Calculated properties

[Ru(NH2OH)2(OH)(H2O)3]²⁺ complex in water, octahedral, doublet, ligand bound by 2 amine N, protonated at O on N ×2; ligand, in any protonation state: hydroxylamine
functional: ωB97M-V/SMD//B3LYP-D4 with 12 explicit outer waters
total intrinsic atomic orbital (IAO) charge on the outer waters: 0.45 e